First-principles data

1. VSi2 (P6222): r2SCAN meta-GGA average Bader charge of V 0.86 e, average Bader charge of Si -0.43 e